DFT results

Q: What does transition-state theory on HSE06-D3(BJ)//r2SCAN+rVV10 give for bis(ethylcyclopentadienyl)ruthenium adsorbed on a full inhibitor layer of (dimethylamino)trimethylsilane (bound by SiMe3(NMe2) → SiC3H9* + C2H6N*; 0.8 per nm²) on clean, unfunctionalized surface of amorphous HfO2 (1.19 nm² cell, gas at 10 Pa) (remark: not checked against measurements; one patch of a glass that a learned potential made; with estimated vibrations)?
A: The log10 of the equilibrium fractional coverage by the intact molecule, ignoring reactions (250 °C) is -2.2.

Task: estimate the transition-state theory on optB88-vdW//r2SCAN+rVV10 result for bis(ethylcyclopentadienyl)ruthenium adsorbed on a full inhibitor layer of isopropanol (bound by iPrOH → C3H7O* + ½ H2; 3.4 per nm²) on clean copper (111) surface (1.48 nm² cell, gas at 10 Pa) (remark: not checked against measurements; with estimated vibrations).
Answer: log10 of the equilibrium fractional coverage by the intact molecule, ignoring reactions (250 °C) -7.6